the gas-phase dissociative ionization e⁻ + TaCl4(OSiMe3) → TaCl4 + OSiMe3⁺ (rearranged) + 2 e⁻ was studied in B2GP-PLYP-D3(BJ)//ωB97X-D3(BJ) (remark: not checked against measurements), where its thermochemical onset at 0 K equals 11.08 eV. The N–vacancy complex in aluminum (Fm-3m) (equilibrated vacancies, P_N2 = 1 bar, provided no compound phase forms) was studied in PBEsol on rescaled r2SCAN geometries (remark: not checked against measurements; a site further from the vacancy may bind it more), where its log10 of the equilibrium concentration of dissolved N in atoms per host atom at 400 °C equals -2.5 and its log10 of the equilibrium concentration of dissolved N in atoms per host atom at 800 °C equals -2.7.